{"formula": "orthorhombic Ni4 Si1 Y1", "sg": "Cmmm", "case": "upper face (011), I along [100], single grain, diffuse surfaces (p = 0), lattice parameters with a less than b", "xc": "r2SCAN + a Boltzmann size-effect model", "remark": "not checked against measurements; its bulk resistivity comes from a calculation that missed its lab check", "square-wire resistivity at 295 K (5 nm wide) [μΩ cm]": 55.8, "square-wire resistivity at 295 K (10 nm wide) [μΩ cm]": 37.2, "square-wire resistivity at 295 K (20 nm wide) [μΩ cm]": 27.8}